First-principles data

formula, method, remark, binding energy of the free neutral atom to the sheet (positive if bound) [eV]
Pt_ad on free-standing ML GaS, rev-vdW-DF2, not checked against measurements, 3.75
isolated Cl adatom on 2% biaxially compressed free-standing monolayer 2H-WS2, r²SCAN+rVV10, not checked against measurements, 0.81
Pt adsorbed on free-standing monolayer 1T-ZrS2, hybrid DFT (HSE06), not checked against measurements, 4.18
Cl adatom on free-standing monolayer 2H-WTe2, rev-vdW-DF2, not checked against measurements, 1.59